- orthorhombic Cs3RbBr3I (Amm2): AM05 Rb4Br3I–Cs4Br3I mixing energy (Cmmm endmembers as reference) 1.623 meV/atom